{"compound": "self-supporting (110)-cut sheet of orthorhombic HfO2 (polar space group Pmn2_1, No. 31) made up of 8 layers of cations", "system": "indexed on a 3.4 × 5.1 × 3.8 Å cell, bare", "method": "one-shot HSE06 on r²SCAN+rVV10 orbitals and geometries", "remark": "not checked against measurements; the k-mesh can miss a band edge", "E_vac − E_VBM averaged over both surfaces [eV]": 7.61, "electron affinity averaged over both surfaces [eV]": 2.41, "computed bandgap (counting any surface states) [eV]": 5.2}